Compound; System; Method; Remark; Nuclear quadrupole coupling constant C_Q of ¹⁷O [MHz]
InGaZnO4 in a low-density amorphous state at 5.24 g/cm³; "O atom (bonded to 3 In; 3.76 Å from the defect) at an O vacancy (charge +2; the missing O was bonded to 2 In and 1 Zn; nearest metals In at 2.0 Å, In at 2.1 Å, Zn at 2.3 Å, Ga at 3.1 Å and Zn at 3.2 Å)"; LAK on r²SCAN geometries; "such values missed their lab check; a learned potential made the glass; includes a lasting rearrangement of the glass"; 3.48